DFT results

transition-state theory on r²SCAN+rVV10 predicts that MoO2Cl2 adsorbed on a full inhibitor layer of hexamethyldisilazane (bound by SiMe3(NHSiMe3) + H* → SiC3H9* + SiC3H11N; 2.8 per nm²) on amorphous SiO2 with 4.1 OH/nm² (1.45 nm² slab cell, gas phase at 10 Pa) (remark: not checked against measurements; one patch of a glass that a learned potential made; the slab has a lower form; with estimated vibrations) has a log10(θ) at adsorption-desorption equilibrium for the intact molecule, 400 °C, reactions ignored of -10.2.